Computed values

Q: What does DFT-r2SCAN give for Ti3Al (Pm-3n)?
A: The Ti–Ti nearest-neighbor distance is 2.56 Å and the NN Ti–Al separation is 2.86 Å.

Task: estimate the r2SCAN+rVV10 result for MgGa₂Cl₆ (C2/c).
Answer: NN Ga–Cl separation 2.17 Å and NN Mg–Cl separation 2.39 Å

Task: estimate the DFT-r2SCAN result for TaMnPt₂ (P4/mmm).
Answer: Pt–Pt nearest-neighbor distance 2.75 Å and NN Ta–Mn separation 2.75 Å

Q: What does DFT-r2SCAN give for TaPtGa (P6₃/mmc)?
A: The NN Pt–Ga separation is 2.54 Å and the Ta–Ta nearest-neighbor distance is 2.82 Å.

Task: estimate the DFT-r2SCAN result for K₂Cu₃US₅ (Cmcm).
Answer: NN Cu–S separation 2.32 Å, NN U–S separation 2.64 Å and NN K–S separation 3.22 Å

Q: What does DFT-r2SCAN give for Ti₂Pd₃Cu₂ (C2/m)?
A: The Cu–Cu nearest-neighbor distance is 2.58 Å, the NN Pd–Cu separation is 2.62 Å and the NN Ti–Pd separation is 2.64 Å.

Task: estimate the DFT-r2SCAN result for La2PtZn7 (P-4m2).
Answer: Zn–Zn nearest-neighbor distance 2.47 Å, NN Pt–Zn separation 2.54 Å and NN La–Pt separation 3.28 Å

Q: What does r2SCAN+U give for RbNpV₂O₈ (C2/m)?
A: The NN V–O separation is 1.61 Å, the NN Np–O separation is 2.03 Å and the NN Rb–O separation is 3.00 Å.

Q: What does r2SCAN+U give for FeOF (P21)?
A: The NN Fe–O separation is 1.86 Å and the NN Fe–F separation is 2.05 Å.

Task: estimate the DFT-r2SCAN result for Ti₃C₂Bi (P6₃/mmc).
Answer: NN Ti–C separation 2.10 Å and NN Ti–Bi separation 3.05 Å

Task: estimate the DFT-r2SCAN result for Fe₂NiPt₅ (Pbam).
Answer: NN Fe–Pt separation 2.62 Å and NN Ni–Pt separation 2.64 Å

Task: estimate the r2SCAN+rVV10 result for KBeCrTe₃ (Cmcm).
Answer: NN Be–Te separation 2.44 Å, NN Cr–Te separation 2.77 Å and NN K–Te separation 3.52 Å